Computed values

crystal, theory, remark, result
bilayer with WS2 on top of SnSe2, r2SCAN+rVV10 with HSE06 band edges, -, CBO (top layer relative to the bottom layer) 1.232 eV
a-In2Zn2O5 gate dielectric on GaN, r2SCAN with hybrid band edges, a learned potential made the glass; this method failed a lab check: barrier for electrons, conduction band discontinuity (insulator relative to the semiconductor) -1.579 eV
In0.1875Ga0.8125As/GaAs0.375P0.3125Sb0.3125 on GaAs(110), HSE06 + spin-orbit coupling, -, CBO (second layer relative to the first layer) 0.397 eV; VBO (first layer relative to the second layer) -0.214 eV; theoretical Eg(first layer) 1.057 eV; theoretical Eg(second layer) 1.240 eV
bilayer with HfS2 on top of WSi2N4, r2SCAN+rVV10, -, interlayer binding energy per unit area 16.91 meV Å⁻²; d_interlayer 3.287 angstrom; interface dipole 0.102 eV